First-principles data

HSE06 ΔSCF on r²SCAN geometries predicts that a Ga atom (with a share of the trapped electrons; neighbours O at 1.89, 1.93 and 1.94 Å; nearest metal Zn at 2.36 Å; 2.61 Å from the defect) at interstitial H (charge -1; as a hydroxyl; nearest metals Zn at 2.4 Å, Ga at 2.4 Å, Ga at 2.6 Å, Ga at 2.8 Å and Zn at 3.1 Å) in amorphous In-Ga-Zn oxide (In:Ga:Zn = 1:3:6) (remark: not checked against measurements; a learned potential made the glass; metals trap two of the electrons, and in HSE06 such forms are almost never as stable as charge +1; without the cell's charged background, about 0.2 eV higher per unit of positive charge) has a core-level Ga 2p binding-energy shift (relative to its element's mean in the defect-free film) of -0.64 eV. hybrid DFT (HSE06) gives the S_O–Ta_Hf center in monoclinic HfO2 (charge 0, spin 1/2, on the O site with 3 Hf at a mean 2.08 Å, about C1 symmetry, nucleus: S with 1 Ta at 2.32 Å, 2 Hf at 2.38 to 2.53 Å and 1 O at 2.66 Å, part of the defect, 2.32 Å from the atom with the most spin) a net spin on the atom (in its Voronoi cell) of 0.031 electrons, a net s spin on the atom (in its PAW sphere) of -0.002 electrons, a net p spin on the atom (in its PAW sphere) of -0.007 electrons and a net d spin on the atom (in its PAW sphere) of 0.010 electrons.